Simulation summary

Crystal  Space group  Case  Method  Near-Fermi-level density of states (DOS, window half-width ≈ 0.4 eV) [states/eV per atom]
TiAu4  C2/m, No. 12  Li atom occupying a Ti lattice site (LiTi), on 1 of 6 sublattice sites  r2SCAN meta-GGA  0.372
D0c Pt3Al  -  Sb atom occupying a Pt lattice site (SbPt) (site 1 of 2), on 1 of 24 sublattice sites  r2SCAN+SOC  0.378
ordered Hf0.125Ti0.875N  C2/m, No. 12  -  HSE06 hybrid DFT  0.334
TaFeSi  Pnma  -  HSE06 hybrid DFT  0.402